1. threefold-coordinated Si atom bonded to two Si and one O, close to the SiO$_{2}$/Si(001) interface, 1.2 Å into the Si from interface 1, total charge 0, reaction: Si• + NH3 → Si-NH2 + H: r2SCAN (remark: one path at one site in one model; the released atom ends up bonded, not free; an end point may not be fully relaxed; more than one step, with one saddle converged; not checked against measurements) E$_{TS}$ relative to neutral DB + NH$_{3}$(g) 0.29 eV
2. a Si dangling bond (backed by two Si and one O) near the interface of HfO2 on Si(001), 0.6 Å into the Si from interface 2, the lower (001) face of Si against HfO2, total charge 0, reaction: Si• + NH3 → Si-NH2 + H: LC-ωPBE (remark: one path at one site in one model; the bonds that change differ from those named; the released atom ends up bonded, not free; not checked against measurements) E$_{TS}$ relative to neutral DB + NH$_{3}$(g) 0.69 eV, energy of the reaction-path end point relative to the neutral dangling bond and NH$_{3}$ at infinite separation 0.00 eV